DFT results

According to DFT-r2SCAN, D019 Mn$_{3}$Ga in P6$_{3}$/mmc, hexagonal has a magnetization M of 0.96 μ_B/atom. Experiment gives Mn3Ga (P63/mmc) a saturation moment per atom of 0.015 μB (Ni3Sn type (D0_19), 0 K, from saturation magnetization).